Crystal  System  Functional  Remark  Result
sapphire (alumina)  Ga_Al–H_i center, spin magnetic moments of 0 and 1 μB in charge states +1 and 0, respectively, metastable in charge state 0  HISS + one-dimensional multiphonon theory with HSE06 coupling  one charge is never the lowest (negative U); from an extrapolated curve; near or past the s-wave limit, so it only shows fast capture; such values missed their lab check badly, and real capture can be far faster  direct NMP electron capture cross section, 300 K, charge state +1 1.9e-12 cm²
gas-phase protolysis TiCpCl3 + HI → TiCpCl2I + HCl  -  ωB97M-V//ωB97X-D3(BJ)  -  Eckart tunneling coefficient of the highest-lying transition state at 100 °C 1.1; Eckart tunneling coefficient of the highest-lying transition state at 200 °C 1.1; Eckart tunneling coefficient of the highest-lying transition state at 300 °C 1; Eckart tunneling coefficient of the highest-lying transition state at 400 °C 1